| crystal | symmetry | system | theory | remark | result | experiment |
|---|---|---|---|---|---|---|
| NiB | P63/mmc | - | DFT-PBEsol | - | lowest optical phonon frequency at Γ (imaginary shown as negative) 210.3 cm-1 | - |
| WVO4 | Cmmm | - | PET-OMat-S (machine-learned potential) | doubtful: it relaxed to a cell whose proportions differ from the given one's by over 8% | lowest optical phonon frequency at Γ (imaginary shown as negative) 154.6 cm-1 | - |
| chalcopyrite CdSiAs2 | - | +3% biaxial strain in the (001) plane | PBE+D3(BJ) | - | lowest optical phonon frequency at Γ (imaginary shown as negative) 42.16 cm-1 | - |
| Sn2SSe | Pmn21 | - | r2SCAN+rVV10 | - | lowest optical phonon frequency at Γ (imaginary shown as negative) 37.87 cm-1 | - |
| SnZnCl6 | - | two-dimensional structure, on the lattice of ZnGeCl6 | DFT-PBEsol | - | lowest optical phonon frequency at Γ (imaginary shown as negative) 70.53 cm-1 | - |
| Ge3Si | C2/m | -3% biaxial strain in the (001) plane, other dimensions held | GFN1-xTB (tight binding) | - | lowest optical phonon frequency at Γ (imaginary shown as negative) 38.73 cm-1 | - |
| dhcp Al | P63/mmc | - | PET-OMat-S (machine-learned potential) | - | lowest optical phonon frequency at Γ (imaginary shown as negative) 85.98 cm-1 | - |
| Mg4H7F | Amm2 | -1.5% uniaxial strain along [010], other dimensions held | DFT-PBEsol | - | lowest optical phonon frequency at Γ (imaginary shown as negative) 119.2 cm-1; mean high-frequency relative permittivity 3.659; mean long-wavelength refractive index 1.913 | - |
| zinc-blende InP | F-43m | -1% uniaxial strain along [110] | Vashishta (force field) | - | lowest optical phonon frequency at Γ (imaginary shown as negative) 322.1 cm-1 | - |
| InAuSe2 | I4/mcm, no. 140 | - | PET-OMAD-S (machine-learned potential) | - | lowest optical phonon frequency at Γ (imaginary shown as negative) -94.80 cm-1 | - |
| Fe3Mn | Pmm2, no. 25 | - | DFT-PBEsol | - | lowest optical phonon frequency at Γ (imaginary shown as negative) 167.7 cm-1 | - |
| LiBi | P4/mmm | - | DFT (r2SCAN) | doubtful | lowest optical phonon frequency at Γ (imaginary shown as negative) 161.7 cm-1 | - |
| GeSi2 | I-4m2 | +1% biaxial strain in the (001) plane, other dimensions held | DFT (LDA) | - | lowest optical phonon frequency at Γ (imaginary shown as negative) 96.24 cm-1 | - |
| chalcopyrite MgSiN2 | I-42d | - | SevenNet-l3i5 (machine-learned potential) | - | lowest optical phonon frequency at Γ (imaginary shown as negative) 291.2 cm-1 | - |
| Ga4TeSe2S | P3m1 | - | PBE+D3(BJ) | - | lowest optical phonon frequency at Γ (imaginary shown as negative) 16.53 cm-1 | - |
| rutile TiO2 | P42/mnm | - | DFT (r2SCAN) | - | lowest optical phonon frequency at Γ (imaginary shown as negative) 109.6 cm-1 | - |
| HgCs2Se | Fm-3m, no. 225 | - | PET-OMAD-S+D3(BJ) (machine-learned potential) | - | lowest optical phonon frequency at Γ (imaginary shown as negative) 46.43 cm-1 | - |
| MoHfCN | P3m1, no. 156 | - | PET-OMAD-S (machine-learned potential) | - | lowest optical phonon frequency at Γ (imaginary shown as negative) 146.9 cm-1 | - |
| Al3PdLa | I4mm, no. 107 | - | DFT (r2SCAN) | - | lowest optical phonon frequency at Γ (imaginary shown as negative) 92.44 cm-1 | - |
| FeMgCaH6 | F-43m, no. 216 | +0.75% biaxial strain in the (110) plane | SevenNet-0 (machine-learned potential) | - | lowest optical phonon frequency at Γ (imaginary shown as negative) -301.5 cm-1 | - |
| cubic TiS2 | Fd-3m | +1.5% biaxial strain in the (001) plane | PET-OMAD-S+D3(BJ) (machine-learned potential) | - | lowest optical phonon frequency at Γ (imaginary shown as negative) 112.6 cm-1 | - |
| zinc-blende AlAs | F-43m | -2% uniaxial strain along [111] | DFT-PBE | - | lowest optical phonon frequency at Γ (imaginary shown as negative) 348.6 cm-1; mean high-frequency relative permittivity 9.481 | unstrained AlAs (sphalerite, F-43m): electronic permittivity 8.16 (extrapolated to high frequency) |
| ZnCdSeTe | R3m, no. 160 | -1.6% biaxial strain in the (0001) plane | Stillinger-Weber (force field) | - | lowest optical phonon frequency at Γ (imaginary shown as negative) 69.07 cm-1 | - |
| TiSiO4 | Cmmm | - | PET-OMat-S+D3(BJ) (machine-learned potential) | - | lowest optical phonon frequency at Γ (imaginary shown as negative) 112.3 cm-1 | - |
| SnZrCa2O6 | P4/mmm, no. 123 | - | MACE-MPA-0 (machine-learned potential) | - | lowest optical phonon frequency at Γ (imaginary shown as negative) -155.0 cm-1 | - |
| Sn3C2Ge | Cmc2_1, no. 36 | - | PET-MAD-S 1.6 (machine-learned potential) | - | lowest optical phonon frequency at Γ (imaginary shown as negative) 59.39 cm-1 | - |
| alpha-MoSi2 | - | - | SevenNet-0 (machine-learned potential) | - | lowest optical phonon frequency at Γ (imaginary shown as negative) 185.1 cm-1 | - |
| Ge2SSe | R-3m, no. 166 | at 6 GPa | DFT-PBE | - | lowest optical phonon frequency at Γ (imaginary shown as negative) -50.01 cm-1 | - |
| CdHgSSe | R3m | +2.4% uniaxial strain along [0001], other dimensions held | DFT (LDA) | - | lowest optical phonon frequency at Γ (imaginary shown as negative) 30.84 cm-1 | - |
| naquite (FeSi) | - | -0.8% biaxial strain in the (001) plane | DFT-PBEsol | - | lowest optical phonon frequency at Γ (imaginary shown as negative) 212.5 cm-1 | - |
| Sn2In2Ag | I4mm, no. 107 | - | DFT-PBEsol | - | lowest optical phonon frequency at Γ (imaginary shown as negative) 23.17 cm-1 | - |
| TiHfN2 | P4/mmm, no. 123 | +2% biaxial strain in the (001) plane, other dimensions held | PET-OMAD-S (machine-learned potential) | - | lowest optical phonon frequency at Γ (imaginary shown as negative) 191.3 cm-1 | - |